According to r2SCAN with HSE06 band edges, the crystalline HfZr–Al2O3 interface (remark: a learned potential made the glass; doubtful) has a hole barrier of 4.618 eV.
According to r2SCAN with hybrid band edges, a film of Zn0.9Ta0.1O1.15 on 4H-SiC (remark: a learned potential made the glass) has a hole barrier of 1.652 eV.
At the r2SCAN with HSE06 band edges level, the crystalline HfWC2–Al2O3 interface (remark: a learned potential made the glass; doubtful) shows a hole barrier of 4.378 eV.
According to r2SCAN with hybrid band edges, a film of Si0.9Ge0.1O2 on 4H-SiC (remark: a learned potential made the glass) has a hole barrier of 3.489 eV.